elementary step cyclo[C(C(CH₂)₂)CCHC(CH₃)CHCH]* -> cyclo[C(C(CH)(CH₂))CCHC(CH₃)CHCH]* + H* on the Ru(101̄5) surface | rev-vdW-DF2 | C-H distance in the transition state (breaking bond): 1.62 Å | magnitude of the transition state's imaginary frequency (rigid slab): 929 cm-1 | net Bader charge on the adsorbate in the transition state: -1.15 e | zero-point correction to the forward barrier: -0.12 eV